| compound | symmetry | system | functional | remark | highest optical phonon frequency at Γ [cm^-1] |
|---|---|---|---|---|---|
| AuBO2 | Fmmm | - | PBEsol | without LO-TO splitting | 1192 |
| CdZnBa4 | Cmmm, no. 65 | -4.5% (001) biaxial strain, out-of-plane dimension fixed | PET-OMat-S (machine-learned potential) | without LO-TO splitting | 104 |